Computed values

vdW-DF2 gives O₃(ads) on clean Co(0001) (non-dissociative adsorption, θ = 1.19 nm⁻²) (remark: at best metastable, as a reacted form is lower in r2SCAN+rVV10) a d_min(O_ads-Co_surf) of 1.86 Å.